DFT results

Formula & Symmetry & System & observed & Theory & Remark & Result \\
\hline
1T-TiTe2 & P-3m1 & sheet, 2 layers & - & PBE+D3(BJ) & - & energy of cleavage 0.7 J m-2 \\
BiInTe$_{3}$ & C2/m & two-dimensional (2D) nanosheet, 2L & - & PBE0 & doubtful: the cells may differ in a second way, such as a distortion that only some of them made, so their differences needn't come from the stated change & calculated lowest direct band-gap energy E$_{dir}$ 1.337 eV \\
B3 aluminum phosphide (110) surface & - & film thickness 11.6 Å & - & rSCAN & doubtful: it includes the strain energy of another functional's geometry & γ$_{surf}$ 1.0 J m-2 \\
Mg$_{2}$AuCd & Fm$\bar{3}$m & - & - & PBE+D3(BJ) & - & calculated electronic band gap 0.0 eV \\
MgCd5Se3Te3 & P3m1 & As substituting for Te (next to 3 Cd and 1 Mg), 1 in 9 & - & GGA-PBEsol & doubtful & net spin magnetic moment per cell 0.481 μB; maximum spin magnetic moment on a single atom 0.058 μB \\
ScInN$_{2}$ (110) surface & P4/mmm & film thickness 9.2 Å & - & HSE03 & - & E$_{vac}$ − E$_{CBM}$ 3.6 eV \\
GeSiC & P3m1 & (11-20) surface, 10.0 Å film & - & GGA-PBEsol & - & E$_{vac}$ − E$_{VBM}$ 4.7 eV \\
vanadium dioxide & - & (100)-oriented slab, thickness ≈ 9 Å & - & RPBE & - & density of electronic states g(E) within roughly 0.2 eV on either side of the Fermi level 0.398 states/eV per atom; spin polarization around the Fermi energy 99.18 %; maximum spin magnetic moment on a single atom 1.357 μB \\
Ga$_{2}$AlPAs$_{2}$ (11$\bar{2}$0) surface & P3m1 & film thickness 6.0 Å & - & PBE+D3(BJ) & - & E$_{vac}$ − E$_{VBM}$ 5.2 eV \\
zinc-blende indium phosphide & - & V$_{P}^{0}$ defect, 32-atom simulation cell, In-rich chemical potentials & - & PET-OMat-S (machine-learned potential) & - & formation energy 1.7 eV \\
cadmium tin phosphide chalcopyrite (110) surface & - & film thickness 4.2 Å & - & optB88-vdW & - & E$_{vac}$ − E$_{VBM}$ 5.6 eV \\
rock-salt tantalum carbide & Fm$\bar{3}$m & - & - & DFT-LDA & doubtful & density of electronic states g(E) within roughly 0.4 eV on either side of the Fermi level 0.312 states/eV per atom \\
InGaSeTe & R3m & Si$_{Ga}$ defect, x_Si = 11.1% & - & PBE+D3(BJ) & - & calculated largest gap near E$_{F}$ 0.318 eV; calculated highest occupied to lowest unoccupied eigenvalue gap 0.000 eV \\
h-magnesium oxide (11$\bar{2}$0) surface & P6$_{3}$/mmc & film thickness 8.8 Å & MgO (Fm-3m): mean surface energy 1 J/m² (298 K, in vacuum or inert gas) & r2SCAN+D3(BJ) & doubtful: it includes the strain energy of another functional's geometry & γ$_{surf}$ 1.6 J m-2 \\
B1 cerium monotelluride & - & - & formation enthalpy -72 kcal/mol (298 K) & SevenNet-0 (machine-learned potential) & - & formation energy per atom -1.4 eV atom⁻¹ \\
Al$_{2}$GaPAs$_{2}$ (100) surface & Imm2 & film thickness 9.9 Å & - & PET-OMat-S (machine-learned potential) & - & γ$_{surf}$ 0.7 J m-2 \\